Calculated properties

[r2SCAN with HSE06 band edges] orthorhombic CdCu2SiTe2S2 (No. 42), V_Si defect (remark: further charges may be stable): unpaired electrons (charge +2) = 0.00, unpaired electrons (charge +1) = 1, unpaired electrons (charge -2) = 0.00
[r2SCAN with HSE06 band edges] cubic Zn4P6ON12 (No. 217), C_O defect: unpaired electrons (charge +1) = 3, unpaired electrons (charge 0) = 2, unpaired electrons (charge -1) = 1, unpaired electrons (charge -2) = 0.00